According to r2SCAN, P6_3mc ZnO with a substitutional Tl_Zn concentration of 5.9×10²⁰ cm⁻³ (1.39% of Zn sites) (neutral dopants arranged periodically, fixed undoped r2SCAN cell, without spin-orbit interaction) (remark: not checked against measurements; its carriers are neither clearly free nor bound) has a magnetic moment per dopant of 0.77 μB, a magnetic moment on Tl of 0.16 μB and a magnetic moment on Tl's neighbors of 0.32 μB.
According to LAK on r2SCAN geometries, Pb-doped β-Ga2O3 (C2/m, 8.33% of Ga sites substituted, 3.2×10²¹ cm⁻³) (ordered array of neutral impurities, 6 nearest-neighbor O, pure host's r2SCAN lattice, local symmetry Cs, spin-orbit coupling neglected) (remark: not checked against measurements; its carriers are neither clearly free nor bound) has a magnetic moment per dopant of 0.97 μB, a magnetic moment on Pb of 0.36 μB and a magnetic moment on Pb's neighbors of 0.59 μB.
At the r2SCAN level, 3C-SiC (F-43m) with Cd on 3.12% of the C sites (1.5×10²¹ cm⁻³) (periodic array of neutral dopants, at the undoped r2SCAN lattice, no spin-orbit coupling) (remark: not checked against measurements; its carriers are neither clearly free nor bound) shows a magnetic moment per dopant of 2.25 μB, a magnetic moment on Cd of 0.44 μB and a magnetic moment on Cd's neighbors of 0.48 μB.
According to LAK on r2SCAN geometries, InSb:Ge (F-43m, N_Ge = 9.0×10²⁰ cm⁻³, 6.25% of In sites) (periodic doping, neutral charge state, lattice vectors held at pristine r2SCAN+rVV10 values, SOC off) (remark: not checked against measurements; its carriers are neither clearly free nor bound) has a magnetic moment per dopant of 0.16 μB, a magnetic moment on Ge of 0.02 μB and a magnetic moment on Ge's neighbors of 0.07 μB.
At the r2SCAN level, SiC (polytype 3C, space group F-43m, dopant Tl, C-site dopant occupancy 3.12%, concentration 1.5×10²¹ cm⁻³) (neutral dopants arranged periodically, fixed undoped r2SCAN cell, without spin-orbit interaction) (remark: not checked against measurements) shows a magnetic moment per dopant of 1.05 μB, a magnetic moment on Tl of 0.22 μB and a magnetic moment on Tl's neighbors of 0.19 μB.
According to TASK on r2SCAN geometries, Ta-substituted InGaZnO4 (R3m, 11.1% of the Zn sublattice, 1.4×10²¹ cm⁻³) (Ga/Zn layer-ordered crystal, periodic neutral dopants on Cs sites, pristine r2SCAN cell, no SOC) (remark: not checked against measurements; another form is close in energy, and other methods may prefer it) has a magnetic moment per dopant of 1.15 μB, a magnetic moment on Ta of 0.81 μB and a magnetic moment on Ta's neighbors of -0.04 μB.
At the TASK on r2SCAN geometries level, P6_3mc AlN with a substitutional C_Al concentration of 6.7×10²⁰ cm⁻³ (1.39% of Al sites) (neutral dopant array, unrelaxed cell (undoped r2SCAN lattice), site symmetry m, SOC off) (remark: not checked against measurements; another form is close in energy, and other methods may prefer it) shows a magnetic moment per dopant of 1 μB, a magnetic moment on C of 0.50 μB and a magnetic moment on C's neighbors of -0.02 μB.
According to TASK on r2SCAN geometries, Zn2SnO4 (P4122), with 25% of Sn replaced by W (3.1 × 10^21 cm^-3) (neutral dopants arranged periodically, fixed undoped r2SCAN cell, without spin-orbit interaction) (remark: not checked against measurements) has a magnetic moment per dopant of 2 μB, a magnetic moment on W of 1.68 μB and a magnetic moment on W's neighbors of -0.06 μB.
According to TASK on r2SCAN geometries, 3C-SiC (F-43m) with Cd on 1.56% of the Si sites (7.6×10²⁰ cm⁻³) (periodic array of neutral dopants, at the undoped r2SCAN lattice, no spin-orbit coupling) (remark: not checked against measurements) has a magnetic moment per dopant of 2 μB, a magnetic moment on Cd of 0.20 μB and a magnetic moment on Cd's neighbors of 0.71 μB.
At the LAK on r2SCAN geometries level, α-Ga2O3 (R-3c) with Ta on 1.56% of the Ga sites (6.5×10²⁰ cm⁻³) (periodic array of neutral dopants, at the undoped r2SCAN lattice, site symmetry 1, no spin-orbit coupling) (remark: not checked against measurements; another form is close in energy, and other methods may prefer it) shows a magnetic moment per dopant of 1.03 μB, a magnetic moment on Ta of 0.73 μB and a magnetic moment on Ta's neighbors of 0.03 μB.
At the HSE06 on r2SCAN geometries level, V-substituted InGaZnO4 (R3m, 11.1% of the Zn sublattice, 1.4×10²¹ cm⁻³) (crystal with separate Ga and Zn layers, neutral dopants in a periodic supercell, undoped r2SCAN lattice parameters, without SOC) (remark: not checked against measurements; unreliable, as the coarse k-mesh may polarize the carriers falsely) shows a magnetic moment per dopant of 2 μB, a magnetic moment on V of 1.86 μB and a magnetic moment on V's neighbors of -0.01 μB.
According to r2SCAN, GaAs (F-43m) with Mn on 3.12% of the Ga sites (6.9×10²⁰ cm⁻³) (periodic array of neutral dopants, at the undoped r2SCAN lattice, site symmetry -43m, no spin-orbit coupling) (remark: not checked against measurements) has a magnetic moment per dopant of 4.01 μB, a magnetic moment on Mn of 4.06 μB and a magnetic moment on Mn's neighbors of -0.18 μB.
According to r2SCAN, InAlP2 (P-4m2) with Ge replacing 6.25% of the P atoms, i.e. 1.4×10²¹ Ge atoms per cm³ (neutral dopants arranged periodically in an ordered alloy, fixed undoped r2SCAN cell, without spin-orbit interaction) (remark: not checked against measurements) has a magnetic moment per dopant of 0.26 μB, a magnetic moment on Ge of 0.05 μB and a magnetic moment on Ge's neighbors of 0.03 μB.